Simulation summary

CaSn3Se2S2 (P4/mmm) by PBE => bulk modulus B 52 GPa
rhombohedral CdZnTe₂ (R3m), (112̄0) face, 9.0 Å film by PBEsol => valence band maximum below the vacuum level 5.34 eV
pilsenite (Bi₄Te₃), (112̄0) face, 6.7 Å film by SevenNet-l3i5 (machine-learned potential) => surface energy σ 0.29 J/m2
orthorhombic CdSn₅O₆ (Pmm2), nitrogen-on-oxygen substitution (site 1 of 4), 1 in 12 by rVV10 => substitution energy 3.72 eV